DFT results

Na incorporated on the Al sublattice (NaAl) in w-AlN (charge -1, spin 1/2, about Cs symmetry, nucleus: Al with 4 N at 1.88 to 1.90 Å, 4.57 Å from the atom with the most spin, mean of 2 alike) was studied in hybrid DFT (HSE06), where its quadrupole coupling eQVzz/h of ²⁷Al equals -2.32 MHz, its field-gradient asymmetry η equals 0.82, its net spin on the atom (in its Voronoi cell) equals 0.004 electrons, its net p spin on the atom (in its PAW sphere) equals 0.003 electrons and its net d spin on the atom (in its PAW sphere) equals 0.001 electrons.